the aqueous cleavage of the Si-N bond of Si(OH)3-NH2 (a cluster model of silicon nitride) by water (helped by NH4⁺), 3 further explicit waters, etchant at 1 mol/L, associative path by PBE0-D3(BJ)/SMD//B3LYP-D4 (remark: this method missed its lab check) => relative Gibbs energy of the post-reaction complex (25 °C, separated reactants as zero) -34.9 kJ/mol
otherwise H-terminated Si(001)-2×1, band of the antisymmetric stretch of H bonded to two Si (one mode per cell) at the reacting site after the step Cl* + H* → HCl(g) (with both atoms from the first of two neighbouring top atoms that aren't dimerised (SiH-Cl and SiH-H); each site atom also has an outer H), 2.4 nm² cell by rev-vdW-DF2 (remark: not checked against measurements; the product may have lower forms) => integrated IR absorption intensity per cell, polarised along the surface normal 5.1 km/mol
gaseous GaMe3(NHMe2), name: (dimethylamine)trimethylgallium by binary-encounter-Bethe (BEB) theory on Hartree-Fock orbitals with an ωB97M-V threshold (remark: not checked against measurements) => total ionization cross section at an incident electron energy of 70 eV 20.4 Å², total ionization cross section at an incident electron energy of 100 eV 19.9 Å², total ionization cross section at an incident electron energy of 200 eV 15.9 Å², total ionization cross section at an incident electron energy of 500 eV 9.46 Å², total ionization cross section at an incident electron energy of 1000 eV 5.81 Å²
V_O in amorphous In-Zn-O (In:Zn = 1:5 at. ratio), 150-atom sample no. 6, Fermi level at the conduction band minimum, against ½O2 by r²SCAN (remark: a learned potential made the glass; not checked against measurements) => formation plus migration energy for long-range diffusion, from the lowest-energy site, charge state +2 2.73 eV
gas-phase dissociative ionization e⁻ + tBuSH → StBu + H⁺ + 2 e⁻, parent molecule: tert-butanethiol by CCSD(T)//ωB97X-D3(BJ) (remark: not checked against measurements) => thermochemical threshold at 0 K 17.33 eV
α-Al2O3, aluminum-site vacancy (VAl), charge +1, spin 1, about C1 symmetry, nucleus: Al with 6 O at 1.81 to 2.00 Å, 1.93 Å from the atom with the most spin by r²SCAN on HSE06 geometries (remark: the state is in doubt) => aluminum-27 nuclear quadrupole coupling eQV_zz/h 4.20 MHz, net spin within the atom's Voronoi cell -0.006 electrons
clean (100)-oriented MgO surface, F atom (bonded to 5 Mg of the surface) of reacted CF2 (split into CO (with O from the slab, on Mg) and 2 × F (on Mg)), coverage 0.71 per nm² by r²SCAN on r²SCAN+rVV10 geometries (remark: other products may be lower) => ground-state Bader charge of F -0.92 e, Bader charge of F with the core hole (hole charge included) -0.10 e, Bader electrons gained by the adsorbate upon core-hole creation (overestimates the charge transfer) 0.21
sinoite (Si2N2O), pair made of an aluminum substitutional on silicon and an oxygen-site vacancy (AlSi–VO), charge 0, spin 1/2, about C1 symmetry, nucleus: Si with 3 N at 1.71 Å, with the most spin by HSE (remark: this charge is never the stable one; the isotropic part lacks core polarization) => isotropic ²⁹Si hyperfine parameter A_iso -356 MHz, anisotropic part b of the silicon-29 hyperfine interaction (where A∥ = a + 2b) -37.2 MHz